First-principles data

O vacancy with extra NH, near the a-HfO2/a-SiO2 interface, 1.2 Å into the a-HfO2 from interface 1 | HISS (remark: one site in one model; a metastable level in HSE06; the passivant doesn't stay bonded at the defect; the defect moves or rebonds away from this site; includes a wider rearrangement of the stack; an unsure charge correction; its depth differs with its charge; the same calculation in HSE06 missed its lab check) | E_t − E_v (+5/+4), a-HfO2 2.95 eV